Simulation summary

Formula  Space group  System  Theory  Bandgap computed using the RPBE functional [eV]
AlMnNb₄Si₂  I4/mcm  compare: mixture  RPBE  0.00
B₂Co₂Hf  I4/mmm  compare: mixture  RPBE  0.00
ScHf3P4  Pm-3m  compare: mixture  RPBE  0.00
N₁₉Ta₂₀  R3̄m  compare: mixture  RPBE  0.00
Hf₂IrMn  Fm3̄m  compare: mixture  RPBE  0.00
Mo₆N₂NiZn₃  P2₁  compare: mixture  RPBE  0.00
BaN₃O₃Ti₄  I4/mmm  compare: mixture  RPBE  0.00
Zr2TiVN4  R-3m  compare: mixture  RPBE  0.00
Th7Co4Ge2Si7  Pm  compare: mixture  RPBE  0.00
Pd3Pb2S2  R-3m  compare: structure  RPBE  0.00
L12 MgPt₃  -  compare: mixture  RPBE  0.00
TaS  P-6m2  compare: mixture  RPBE  0.00